Task: estimate the r2SCAN+rVV10 result for a short-circuited TiC(111)/AlN(0001)/TiC(111) capacitor with a wurtzite film and Ti-terminated electrodes (single-domain slab with 8 cation planes, TiC in the NaCl structure strained to fit it, atomically abrupt interfaces) (remark: not checked against measurements).
Answer: out-of-plane electric field in the film (negative when opposite to the polarization) 4.7 MV/cm